Calculated properties

tetragonal Bi<sub>2</sub>ScAlO<sub>6</sub> (bismuth scandium aluminum oxide) in P4/mmm, no. 123 by PBE -> average electron effective mass 0.17 m_0
rhombohedral B<sub>4</sub>N<sub>3</sub>P in R-3m, no. 166, under +3% shear between [1-100] and [11-20] by PBE+D3(BJ) -> average electron effective mass 0.65 m_0
rutile tin dioxide, at 8 GPa by PBE+D3(BJ) -> average electron effective mass 0.20 m_0 [observed: SnO2 (P42/mnm) at ambient pressure: electron mass = 0.3 m_e (density-of-states)]
tetragonal lead zirconate (PbZrO<sub>3</sub>) in I4/m, no. 87 by r²SCAN -> average electron effective mass 0.43 m_0
Ga2Al2GeO8 in C2/m by PBE -> average electron effective mass 0.34 m_0
orthorhombic LiYZr<sub>2</sub>O<sub>6</sub> (lithium yttrium zirconium oxide) in Amm2, no. 38 by LDA -> average electron effective mass 0.55 m_0
rhombohedral KCu<sub>3</sub>O<sub>2</sub> (potassium copper oxide) in R-3m, no. 166 by PBEsol (remark: doubtful) -> average electron effective mass 1.40 m_0
Hf4SSe7 in Cm by PBE+D3(BJ) (remark: doubtful: the gap is so narrow that the bands may be inverted) -> average electron effective mass 0.43 m_0
Na3SI in Pm-3m by r2SCAN+D4 -> average electron effective mass 0.30 m_0
monoclinic Al<sub>5</sub>PAs<sub>2</sub>Sb<sub>2</sub> in Cm, no. 8 by r²SCAN -> average electron effective mass 0.36 m_0
orthorhombic zinc indium sulfide (ZnIn<sub>2</sub>S<sub>4</sub>) in Ama2, no. 40 by PBEsol -> average electron effective mass 0.17 m_0
orthorhombic Ba<sub>3</sub>Ti<sub>2</sub>SnO<sub>9</sub> (barium titanium tin oxide) in Cmmm, no. 65 by PBE -> average electron effective mass 2.43 m_0